First-principles data

BaFe4O7 (space group P63/m) by r²SCAN+U => rms displacement along one axis at 0 K (Ba) 0.039 Å, rms displacement along one axis at 0 K (Fe) 0.039 Å, rms displacement along one axis at 0 K (O) 0.058 Å
CuRhS2 (space group R-3m, no. 166) by HSE06+SOC => undoped conductivity over relaxation time (a, 900 K) 0.00082 ×10¹⁸ per Ω m s, undoped conductivity over relaxation time (c, 900 K) 0.0011 ×10¹⁸ per Ω m s
BiNiSe (space group P213, no. 198) by DFT (r2SCAN) (remark: without LO-TO splitting) => highest zone-center phonon 198 cm⁻¹
BaPbF6 (space group R-3, no. 148) by DFT (r2SCAN) => calculated least direct gap with spin-orbit coupling 4.10 eV